DFT results

Compound & Symmetry & Case & Functional & Remark & Result & experimental value \\
\hline
FeCo4Al & C2/m & (20-1) surface & r²SCAN & - & surface energy 2.4 J/m2 & - \\
CoIr5 & Cmmm & (101) surface & r²SCAN & - & surface energy 2.9 J/m2 & - \\
NiAs-type MnSb & - & - & r²SCAN & - & formation energy -0.2 eV/atom & formation enthalpy -27.2 kJ/mol, or -0.141 eV/atom (hexagonal, 298 K) \\
MgMo2O4 & I-4m2 & - & r²SCAN & - & bulk modulus 160 GPa & - \\
H-phase Ti2CS & - & - & r²SCAN & - & highest zone-centre line's slope with pressure 4.79 cm⁻¹ per GPa; highest zone-centre line's Grüneisen parameter 1.49; highest Raman-active line's slope with pressure 2.84 cm⁻¹ per GPa; least Grüneisen parameter of a zone-centre line above 50 cm⁻¹ 1.03; bulk modulus under hydrostatic pressure 188 GPa; highest vibration at Γ, without the longitudinal shift 606 cm⁻¹ & - \\
face-centered cubic Au (211) surface & - & - & r²SCAN & - & work function 5.1 eV & Au (Fm-3m): work function 5.1 eV (approximate) \\
Cd2OTe & I-42d & - & HSE06 & - & calculated least direct gap 0.61 eV & - \\
orthorhombic Cs1 Mn1 Se3 Sm1 & #63 & - & r2SCAN+rVV10 & 4f moments left out & net magnetic moment 0.0 μB/atom & - \\